[r²SCAN] hexagonal La3TaSb5 (P63/mcm): D_calc = 7.94 g/cm3, E_compound − E_competing phases = 53 meV/atom, cohesive energy = 4.64 eV per atom, electronic density of states at the Fermi level N(EF) = 0.27 per eV per atom
[r2SCAN+U+rVV10] rhombohedral NbVF6 (R-3): D_calc = 3.98 g/cm3, E_compound − E_competing phases = -7 meV/atom
[PBE] cubic LiScNiSi (F-43m): D_calc = 4.32 g/cm3, E_compound − E_competing phases = 27 meV/atom, cohesive energy = 4.40 eV per atom
[r²SCAN] tetragonal Fe2Co3RuGe2 (P-4m2): D_calc = 9.19 g/cm3, cohesive energy = 4.89 eV per atom, electronic density of states at the Fermi level N(EF) = 0.192 per eV per atom
[r²SCAN] orthorhombic CaZrO3 (Pnma): D_calc = 4.62 g/cm3, E_compound − E_competing phases = -20 meV/atom, cohesive energy = 6.85 eV per atom [experiment: density = 4.621 g/cm³ (perovskite type, X-ray cell volume)]
[r2SCAN+rVV10] tetragonal KAuS2 (P4/mbm): D_calc = 5.19 g/cm3, cohesive energy = 3.41 eV per atom
[r2SCAN+U+rVV10] tetragonal Tl3CrCl5 (P4bm): D_calc = 5.50 g/cm3, E_compound − E_competing phases = 34 meV/atom
[r2SCAN+U+rVV10] FeMoCl4 (I4/m): D_calc = 3.18 g/cm3, E_compound − E_competing phases = 155 meV/atom
[r²SCAN] orthorhombic lithium metagermanate (Imm2): D_calc = 3.57 g/cm3, E_compound − E_competing phases = 48 meV/atom, cohesive energy = 4.68 eV per atom [experiment: Li2GeO3 (Cmc21): density = 3.5 g/cm³ (single crystal, 293 K, ultrasonic velocity)]
[r2SCAN+rVV10] Tl2PbHfS4 (P2/m): D_calc = 7.57 g/cm3, E_compound − E_competing phases = 53 meV/atom, cohesive energy = 4.35 eV per atom
[PBE] cubic LiNi2Sn (Fm-3m): D_calc = 7.44 g/cm3, E_compound − E_competing phases = -4 meV/atom, cohesive energy = 3.84 eV per atom, electronic density of states at the Fermi level N(EF) = 0.61 per eV per atom
[PBE] cubic GdMgAg2 (Fm-3m): D_calc = 7.47 g/cm3, E_compound − E_competing phases = -10 meV/atom, cohesive energy = 2.86 eV per atom, electronic density of states at the Fermi level N(EF) = 0.84 per eV per atom
[PBE] AgO (P63/mmc): D_calc = 7.39 g/cm3, E_compound − E_competing phases = 467 meV/atom, cohesive energy = 2.46 eV per atom, electronic density of states at the Fermi level N(EF) = 0.60 per eV per atom [experiment: AgO (P21/c): density = 7.5 g/cm³ (298 K)]
[r²SCAN] KEuMn2O6 (P4/mmm): D_calc = 6.17 g/cm3, E_compound − E_competing phases = 58 meV/atom, cohesive energy = 4.94 eV per atom
[r²SCAN] rhombohedral Sr2NiSbO6 (R-3): D_calc = 6.23 g/cm3, E_compound − E_competing phases = 45 meV/atom, cohesive energy = 4.94 eV per atom, electronic density of states at the Fermi level N(EF) = 0.18 per eV per atom
[r2SCAN+D4] triclinic CON2S2 (P-1): D_calc = 1.99 g/cm3, E_compound − E_competing phases = 383 meV/atom
[r2SCAN+rVV10] monoclinic CsRbO (C2/m): D_calc = 4.36 g/cm3, E_compound − E_competing phases = 29 meV/atom
[r2SCAN+rVV10] LiBaI3 (R-3c): D_calc = 4.81 g/cm3, E_compound − E_competing phases = 65 meV/atom, cohesive energy = 3.38 eV per atom
[r2SCAN+U] KVF6 (Fm-3m): D_calc = 1.95 g/cm3
[r²SCAN] orthorhombic titania (Pmmn), NM calculation: D_calc = 3.84 g/cm3 [experiment: TiO2 (rutile, P42/mnm): density = 4.25 g/cm³ (from X-ray cell)]
[r2SCAN+U+rVV10] orthorhombic MgV2O5 (Cmcm): D_calc = 3.42 g/cm3, E_compound − E_competing phases = 41 meV/atom
[r²SCAN] tetragonal Mn2CoNi2 (I4/mmm): D_calc = 8.04 g/cm3, E_compound − E_competing phases = 87 meV/atom, cohesive energy = 4.24 eV per atom, electronic density of states at the Fermi level N(EF) = 0.48 per eV per atom
[r2SCAN+U] SrLaScO4 (Cmc21): D_calc = 5.40 g/cm3, E_compound − E_competing phases = 33 meV/atom
[PBE] CsNiCl3-type caesium cadmium bromide: D_calc = 4.31 g/cm3, E_compound − E_competing phases = -2 meV/atom, cohesive energy = 2.41 eV per atom [experiment: density = 4.77 g/cm³ (hexagonal)]
[r²SCAN] La2PdPtGe6 (P4mm): D_calc = 8.30 g/cm3, E_compound − E_competing phases = 6 meV/atom, cohesive energy = 4.84 eV per atom, electronic density of states at the Fermi level N(EF) = 0.23 per eV per atom
[r2SCAN+rVV10] monoclinic PbMgGe2O6 (C2/c): D_calc = 6.22 g/cm3, E_compound − E_competing phases = 4 meV/atom, cohesive energy = 5.06 eV per atom
[PBE] orthorhombic praseodymium oxyselenide (Amm2): D_calc = 6.00 g/cm3, E_compound − E_competing phases = 38 meV/atom [experiment: Pr2O2Se (hexagonal, P-3m1): density = 6.65 g/cm³]
[r2SCAN+U] rhombohedral Co5O8 (R-3m): D_calc = 5.44 g/cm3
[r²SCAN] tetragonal V5C2N3 (I4/mmm): D_calc = 6.00 g/cm3, E_compound − E_competing phases = 112 meV/atom, cohesive energy = 6.24 eV per atom, electronic density of states at the Fermi level N(EF) = 0.46 per eV per atom
[r2SCAN+rVV10] tetragonal LuCuCl4 (I41/a): D_calc = 5.02 g/cm3, E_compound − E_competing phases = 48 meV/atom, cohesive energy = 4.24 eV per atom
[PBE] PdBi2 (I4/mmm): D_calc = 11.39 g/cm3, E_compound − E_competing phases = 29 meV/atom, cohesive energy = 3.13 eV per atom, electronic density of states at the Fermi level N(EF) = 0.45 per eV per atom [experiment: density = 11.87 g/cm³ (β, X-ray density)]
[r²SCAN] C15 ScAl2: D_calc = 3.05 g/cm3, E_compound − E_competing phases = -50 meV/atom, cohesive energy = 4.27 eV per atom, electronic density of states at the Fermi level N(EF) = 0.57 per eV per atom [experiment: density = 3.017 g/cm³ (X-ray density)]